formula; symmetry; system; functional; result
Ti4InC2P; P-6m2, #187; scandium replacing titanium (Sc_Ti) (site 2 of 2), sublattice concentration 1/16; HSE06 hybrid DFT; substitution energy E_sub 0.45 eV
RbNbS3; Cmc2_1, #36; (010) surface, 18.2 Å thick; SevenNet-0 (machine-learned potential); γ_surf 0.08 J m-2
La6Al7; R-3m, #166; -; r²SCAN+rVV10; volume 24.9 Å3/atom
LaRhCuZn; R3m; (11-20) surface, 8.5 Å film; r²SCAN+SOC; workfunction 3.47 eV
Pd3NiSe6; R3, #146; neutral vacancy on the palladium sublattice (V_Pd) (site 1 of 3), supercell of 30 atoms; HSE06 hybrid DFT; electronic DOS in a window of about ±0.4 eV centered on the Fermi energy 0.414 states/eV per atom
nickel disilicide; Fm-3m, #225; silver replacing silicon (Ag_Si), sublattice concentration 1/16; DFT-LDA; electronic DOS in a window of about ±0.4 eV centered on the Fermi energy 0.260 states/eV per atom
alpha-gadolinium(III) sulfide; -; (001) surface, 15.1 Å thick; HSE06 hybrid DFT; maximum spin magnetic moment on a single atom 7.020 μ_B
CaMgIn; Pnma, #62; (001) surface, 4.4 Å thick; MACE-MPA-0 (machine-learned potential); γ_surf 0.67 J m-2